Computed values

| Crystal | Case | Method | Remark | Energy change on adsorption of the intact molecule (negative if bound) [eV] |
|---|---|---|---|---|
| W (110), bare | bis(ethylcyclopentadienyl)ruthenium adsorbed on a full inhibitor layer of 3-hexyne (bound by hexyne → C6H9* + ½ H2; 3.4 per nm²), 1.48 nm² surface unit cell | optB88-vdW//r²SCAN+rVV10 | not checked against measurements | -0.96 |